Q: What does r2SCAN+rVV10 with HSE06 band edges give for the Ge<sub>Te</sub> defect in CdMg<sub>3</sub>Te<sub>4</sub> (P-43m) (ordered alloy, elemental reference states for all atomic chemical potentials) (remark: not checked against measurements)?
A: The formation energy (E<sub>F</sub> = E<sub>g</sub>/2) is 3.79 eV and the most stable charge state with the Fermi level at midgap is 0.00 e.

Task: estimate the HSE06 hybrid DFT result for the Ce<sub>Ti</sub> defect in tetragonal perovskite TiBaO<sub>3</sub> (μ<sub>i</sub> = μ<sub>i</sub>(pure element) for every species) (remark: the perfect host is probably unstable at 0 K; a hybrid suits this metal reservoir poorly; not checked against measurements).
Answer: formation energy (E<sub>F</sub> = E<sub>g</sub>/2) 0.00 eV, most stable charge state with the Fermi level at midgap 0.00 e and ΔE<sub>f</sub>(q = 0) with the Fermi energy at the VBM 0.00 eV

Q: What does HSE06 hybrid DFT give for the Re<sub>As</sub> defect in monoclinic As<sub>2</sub>Se<sub>3</sub> (3-fold Se-coordinated 4e site, d<sub>avg</sub> = 2.43 Å, each μ fixed at its elemental-phase value) (remark: a lower state may be missing; a hybrid suits this metal reservoir poorly; not checked against measurements)?
A: The formation energy (E<sub>F</sub> = E<sub>g</sub>/2) is 1.96 eV, the most stable charge state with the Fermi level at midgap is 0.00 e, the ΔE<sub>f</sub>(q = +2) with the Fermi energy at the VBM is 0.96 eV, the ΔE<sub>f</sub>(q = +1) with the Fermi energy at the VBM is 1.20 eV, the ΔE<sub>f</sub>(q = 0) with the Fermi energy at the VBM is 1.96 eV and the ΔE<sub>f</sub>(q = -1) with the Fermi energy at the VBM is 3.27 eV.

Q: What does rev-vdW-DF2 with HSE06 band edges give for the Ni<sub>In</sub> defect in AlInP<sub>2</sub> (P-4m2) (μ<sub>i</sub> = μ<sub>i</sub>(pure element) for every species) (remark: not checked against measurements)?
A: The formation energy (E<sub>F</sub> = E<sub>g</sub>/2) is 1.20 eV and the most stable charge state with the Fermi level at midgap is -1 e.

Q: What does HSE06 hybrid DFT give for Ru on Ge's site in rutile GeO2 (P42/mnm) (with the pure elements as reservoirs) (remark: a hybrid suits this metal reservoir poorly; not checked against measurements)?
A: The formation energy (E<sub>F</sub> = E<sub>g</sub>/2) is 1.97 eV, the most stable charge state with the Fermi level at midgap is 0.00 e, the ΔE<sub>f</sub>(q = +1) with the Fermi energy at the VBM is 1.07 eV, the ΔE<sub>f</sub>(q = 0) with the Fermi energy at the VBM is 1.97 eV and the ΔE<sub>f</sub>(q = -1) with the Fermi energy at the VBM is 4.88 eV.

Q: What does r2SCAN with HSE06 band edges give for vanadium replacing niobium in zeta-Nb<sub>2</sub>O<sub>5</sub> (μ<sub>i</sub> = μ<sub>i</sub>(pure element) for every species) (remark: not checked against measurements)?
A: The formation energy (E<sub>F</sub> = E<sub>g</sub>/2) is 1.81 eV and the most stable charge state with the Fermi level at midgap is 0.00 e.

Q: What does r2SCAN with HSE06 band edges give for the Pd<sub>In</sub> defect in Al<sub>7</sub>InN<sub>8</sub> (Cm) (ordered alloy, elemental reference states for all atomic chemical potentials) (remark: not checked against measurements)?
A: The formation energy (E<sub>F</sub> = E<sub>g</sub>/2) is 3.63 eV and the most stable charge state with the Fermi level at midgap is 0.00 e.

Q: What does r2SCAN with HSE06 band edges give for interstitial Li in zinc-blende GaP (F-43m) (with the pure elements as reservoirs) (remark: a lower state may be missing; not checked against measurements)?
A: The formation energy (E<sub>F</sub> = E<sub>g</sub>/2) is -0.08 eV and the most stable charge state with the Fermi level at midgap is 1 e.

Task: estimate the rev-vdW-DF2 with HSE06 band edges result for the Hf<sub>Si</sub> defect in Si<sub>2</sub>CN<sub>4</sub> (Aea2) (μ<sub>i</sub> = μ<sub>i</sub>(pure element) for every species) (remark: not converged with the cell's size; not checked against measurements).
Answer: formation energy (E<sub>F</sub> = E<sub>g</sub>/2) -0.04 eV and most stable charge state with the Fermi level at midgap 0.00 e

Task: estimate the HSE06 hybrid DFT result for the Ta<sub>i</sub> defect in Al<sub>7</sub>BN<sub>8</sub> (Cm) (ordered alloy, elemental reference states for all atomic chemical potentials) (remark: a lower state may be missing; the guest may have taken a host atom's site; a hybrid suits this metal reservoir poorly; not checked against measurements).
Answer: formation energy (E<sub>F</sub> = E<sub>g</sub>/2) 3.45 eV, most stable charge state with the Fermi level at midgap 3 e, ΔE<sub>f</sub>(q = +3) with the Fermi energy at the VBM -4.12 eV and ΔE<sub>f</sub>(q = +2) with the Fermi energy at the VBM -1.55 eV

Q: What does r2SCAN with HSE06 band edges give for vanadium replacing lead in ZrPbO<sub>3</sub> (Pbam) (on the 4h site with 8 O neighbours at a mean 2.73 Å, elemental reservoirs) (remark: not checked against measurements)?
A: The formation energy (E<sub>F</sub> = E<sub>g</sub>/2) is -1.46 eV and the most stable charge state with the Fermi level at midgap is 2 e.

Task: estimate the r2SCAN with HSE06 band edges result for the Ca<sub>La</sub> defect in bixbyite La<sub>2</sub>O<sub>3</sub> (Wyckoff position 24d, 6 O neighbors, mean distance 2.45 Å, chemical potentials referenced to the elemental phases (Δμ<sub>i</sub> = 0)) (remark: not checked against measurements).
Answer: formation energy (E<sub>F</sub> = E<sub>g</sub>/2) 2.34 eV and most stable charge state with the Fermi level at midgap -1 e

Q: What does r2SCAN with HSE06 band edges give for the Sr<sub>Zn</sub> defect in ordered inverse spinel SnZn<sub>2</sub>O<sub>4</sub> (P4<sub>1</sub>22) (Wyckoff 4c, CN = 4 (O), d<sub>avg</sub> = 1.99 Å, μ<sub>i</sub> = μ<sub>i</sub>(elemental phase)) (remark: not converged with the cell's size; not checked against measurements)?
A: The formation energy (E<sub>F</sub> = E<sub>g</sub>/2) is -2.27 eV and the most stable charge state with the Fermi level at midgap is 0.00 e.

Q: What does rev-vdW-DF2 with HSE06 band edges give for the Pb<sub>Y</sub> defect in Al<sub>3</sub>YN<sub>4</sub> (Cm) (ordered alloy, elemental reference states for all atomic chemical potentials) (remark: not checked against measurements)?
A: The formation energy (E<sub>F</sub> = E<sub>g</sub>/2) is 4.34 eV and the most stable charge state with the Fermi level at midgap is 1 e.

Task: estimate the r2SCAN with HSE06 band edges + a polaron self-interaction correction result for the Ag<sub>Ga</sub> defect in Al<sub>3</sub>GaP<sub>4</sub> (P-43m) (ordered alloy, elemental reference states for all atomic chemical potentials) (remark: not checked against measurements).
Answer: formation energy (E<sub>F</sub> = E<sub>g</sub>/2) 2.78 eV and most stable charge state with the Fermi level at midgap -1 e

Q: What does r2SCAN+rVV10 with HSE06 band edges give for Pd on In's site in zinc-blende InSb (F-43m) (with the pure elements as reservoirs) (remark: an unsure finite-size correction; not checked against measurements)?
A: The formation energy (E<sub>F</sub> = E<sub>g</sub>/2) is 1.76 eV and the most stable charge state with the Fermi level at midgap is 0.00 e.